Computed values

* amorphous Al2O3 with 7.2 OH per nm², reaction [C6H13S]* + MoO2Cl2 → Cl* + [C6H13S]MoO2Cl at a full inhibitor layer of hexanethiol (bound by HexSH + OH* → C6H13S* + H2O; 4.5 per nm²), less one molecule per cell,, 1.11 nm² cell, gas at 10 Pa: transition-state theory on rev-vdW-DF2//r2SCAN+rVV10 (remark: not checked against measurements; from a constrained structure, not a true saddle; one patch of a glass that a learned potential made; the products lie above the transition state; the slab has a lower form; the top may be a constrained point on the way into the layer; with estimated vibrations) Arrhenius activation energy of the reaction from the adsorbed state (400 °C) 0.65 eV, log10 of the rate constant of the reaction from the adsorbed state in s⁻¹ (400 °C) 7.5, log10 of the reaction probability per collision (400 °C) -7.1
* SiOCH model surface of methylated a-SiO2 (2.8 Si-CH3/nm², 1.4 OH/nm²), reaction [CO2]H* + RuO4 → [CO2]ORuO2(OH)* at a full inhibitor layer of HCOOH (bound by HCOOH + OH* → CHO2* + H2O; 1.4 per nm²), less one molecule per cell,, lateral cell area 1.45 nm², under 10 Pa of gas: transition-state theory on ωB97M-V//r2SCAN+rVV10 (remark: not checked against measurements; one patch of a glass that a learned potential made; the slab may have a lower form; with estimated vibrations) Arrhenius activation energy of the reaction from the adsorbed state (250 °C) 1.08 eV, log10 of the rate constant of the reaction from the adsorbed state in s⁻¹ (250 °C) 1.5, log10 of the reverse rate constant in s⁻¹ (250 °C) -22.1, log10 of the reaction probability per collision (250 °C) -9.6
* bare amorphous HfO2, reaction MoO2Cl2 → MoO2Cl* + Cl* at a full inhibitor layer of butanethiol (bound by BuSH → C4H9S* + H*; 0.8 per nm²), 1.19 nm² cell, gas at 10 Pa: transition-state theory on r2SCAN+rVV10 (remark: not checked against measurements; an unconfirmed saddle; one patch of a glass that a learned potential made; with estimated vibrations) Arrhenius activation energy of the reaction from the adsorbed state (400 °C) 1.15 eV, log10 of the prefactor of the reaction from the adsorbed state in s⁻¹ (400 °C) 13.2, log10 of the rate constant of the reaction from the adsorbed state in s⁻¹ (400 °C) 4.6, log10 of the reverse rate constant in s⁻¹ (400 °C) 4.4, log10 of the forward rate per site in s⁻¹, ignoring the reverse reaction (400 °C) 4.0
* bare W(110), reaction AlEt3 → C6H14Al* + H* (by C-H scission; AlEt3 = triethylaluminium) at a full inhibitor layer of (dimethylamino)trimethylsilane (bound by SiMe3(NMe2) → SiC5H14N* + ½ H2; 2.0 per nm²), 1.48 nm² cell, gas at 10 Pa: transition-state theory on r2SCAN+rVV10 (remark: not checked against measurements; from a constrained structure, not a true saddle; the top may be a constrained point on the way into the layer; with estimated vibrations) Arrhenius activation energy of the reaction from the adsorbed state (250 °C) 0.86 eV, log10 of the prefactor of the reaction from the adsorbed state in s⁻¹ (250 °C) 12.1, log10 of the rate constant of the reaction from the adsorbed state in s⁻¹ (250 °C) 3.8, log10 of the reverse rate constant in s⁻¹ (250 °C) -0.3, log10 of the reaction probability per collision (250 °C) -8.4
* amorphous Si3N4 with surface densities of 4.3 NH2 and 4.3 NH per nm², reaction N-H* + Mo(NtBu)2(NMe2)2 → N-Mo(NtBu)2(NMe2)* + HNMe2 (Mo(NtBu)2(NMe2)2 = bis(tert-butylimido)bis(dimethylamido)molybdenum) at a full inhibitor layer of butanal (bound by butanal → C4H8O*; 0.9 per nm²), lateral cell area 1.16 nm², under 10 Pa of gas: transition-state theory on rev-vdW-DF2//r2SCAN+rVV10 (remark: not checked against measurements; crowded by its periodic images; its edge-sharing tetrahedra may be unusually reactive; one patch of a glass that a learned potential made; the slab has a lower form; with estimated vibrations) Arrhenius activation energy of the reaction from the adsorbed state (250 °C) 0.77 eV, log10 of the rate constant of the reaction from the adsorbed state in s⁻¹ (250 °C) 3.9
* bare TiN(100) slab, reaction Ru(tmm)(CO)3 → Ru(tmm)(CO)2* + CO* (Ru(tmm)(CO)3 = tricarbonyl(trimethylenemethane)ruthenium) at a full inhibitor layer of trichloro(propyl)silane (bound by Si(nPr)Cl3 → SiC3H7Cl2* + Cl*; 1.7 per nm²), less one molecule per cell,, lateral cell area 1.78 nm², under 10 Pa of gas: transition-state theory on optB88-vdW//r2SCAN+rVV10 (remark: not checked against measurements; from a constrained structure, not a true saddle; its electronic state is in doubt; with estimated vibrations) Arrhenius activation energy of the reaction from the adsorbed state (250 °C) 1.01 eV, log10 of the rate constant of the reaction from the adsorbed state in s⁻¹ (250 °C) 3.4, log10 of the reverse rate constant in s⁻¹ (250 °C) 5.8, log10 of the forward rate per site in s⁻¹, ignoring the reverse reaction (250 °C) 0.9
* amorphous TiO2 with 4.1 OH per nm², reaction O-H* + Hf(NMe2)4 → O-Hf(NMe2)3* + HNMe2 (Hf(NMe2)4 = tetrakis(dimethylamido)hafnium) at a full inhibitor layer of bis(dimethylamino)dimethylsilane (bound by SiMe2(NMe2)2 + H* → SiC4H12N* + C2H7N; 2.0 per nm²), less one molecule per cell,, 1.46 nm² cell, gas at 10 Pa: transition-state theory on r2SCAN+rVV10 (remark: not checked against measurements; an unconfirmed saddle; one patch of a glass that a learned potential made; with estimated vibrations) Arrhenius activation energy of the reaction from the adsorbed state (250 °C) 0.90 eV, log10 of the prefactor of the reaction from the adsorbed state in s⁻¹ (250 °C) 13.1, log10 of the rate constant of the reaction from the adsorbed state in s⁻¹ (250 °C) 4.4, log10 of the reverse rate constant in s⁻¹ (250 °C) 6.4, log10 of the reaction probability per collision (250 °C) -0.2
* bare Ru(0001) slab, reaction TiCl4 → TiCl4* (between the inhibitors) at a full inhibitor layer of bis(dimethylamino)dimethylsilane (bound by SiMe2(NMe2)2 → SiC6H17N2* + ½ H2; 1.9 per nm²), lateral cell area 1.57 nm², under 10 Pa of gas: transition-state theory on r2SCAN+rVV10 (remark: not checked against measurements; from a constrained structure, not a true saddle; the adsorbed precursor is ionized, so this holds only at about one per cell; the inhibitors move aside, over an unknown barrier; the top may be a constrained point on the way into the layer; with estimated vibrations) Arrhenius activation energy of the reaction from the adsorbed state (250 °C) 0.07 eV, log10 of the prefactor of the reaction from the adsorbed state in s⁻¹ (250 °C) 13.0, log10 of the rate constant of the reaction from the adsorbed state in s⁻¹ (250 °C) 12.4